DFT results

We ran optB86b-vdW on neutral Al on the Sb site (Al_Sb) (next to 1 Al and 3 In) in InAl2PSb2 [P3m1, no. 156] (vs. pure elements, 54 atoms/cell) (remark: doubtful: it includes the strain energy of another functional's geometry) and found that its formation energy E_f is 0.87 eV.
We ran SG4 on a sheet of Zr2Pt3Se10 [C2/m] (2 layers) and found that its VBM depth below vacuum is 5.13 eV.
We ran DFT (r2SCAN) on a Li-for-Mg substitution (Li_Mg) in MgZn2S2Te [Imm2, no. 44] (sublattice concentration 1/5) and found that its ΔE_sub is 0.62 eV.
We ran DFT-PBEsol on Rb3LuSc2Po6 [C2/m, no. 12] (remark: doubtful: it relaxed to a cell whose proportions differ from the given one's by over 8%) and found that its hole effective mass (harmonic mean over directions) is 0.188 m_e, its G_VRH is 16.27 GPa, its VRH-averaged elastic modulus E is 40.90 GPa, its ω_max(Γ) of the simulation cell is 199.5 cm⁻¹, its energy of mixing ΔE_mix (reference states: RbScPo2 and RbLuPo2, both in space group R-3m) is 1.576 meV per atom and its ν (Hill average) is 0.257.
We ran DFT (r2SCAN) on the Ta4CoSi (101) surface [P4/mcc, no. 124] (d_slab = 3.9 Å) and found that its average DOS within approximately ±0.2 eV of the Fermi level is 0.942 states/eV per atom.
We ran vdW-DF on K2InTiCl6 [R-3] and found that its formation energy per atom is -2.06 eV atom⁻¹.
We ran DFT-PBEsol on SrCa5V4O14 [Amm2, no. 38] and found that its average DOS within approximately ±0.4 eV of the Fermi level is 0.286 states/eV per atom.
When CuAlSnSe4 [Imma, no. 74] is calculated with DFT (r2SCAN), the calculated largest eigenvalue gap in the neighborhood of the Fermi level is 0.332 eV and the calculated energy gap between occupied and unoccupied states is 0.332 eV. Measurements on CuAlSnSe4 (tetragonal) find a band gap of 1.9 eV.
When chalcopyrite CuGaS2 is calculated with DFT-PBEsol (remark: doubtful: two programs disagree under PBEsol), the calculated largest eigenvalue gap in the neighborhood of the Fermi level is 0.843 eV and the calculated energy gap between occupied and unoccupied states is 0.843 eV. In the lab, CuGaS2 (I-42d) shows a band gap of 2.43 eV.
We ran r2SCAN+rVV10 on MgZr2N [R3m] and found that its formation energy per atom is -1.00 eV atom⁻¹.
We ran DFT (r2SCAN) on MAX-phase Nb2GaC and found that its lattice constant a is 3.136 angstrom and its length of lattice vector c is 13.56 angstrom. When it is measured, a = 3.13, c = 13.56 Å.
When a neutral Cu-on-Te antisite in Cu2ZnSiSe3Te [Cm] (32-atom cell) is calculated with DFT-PBEsol (remark: doubtful), the total spin magnetic moment of the cell is 0.328 Bohr magnetons and the highest spin moment of any atom is 0.038 Bohr magnetons.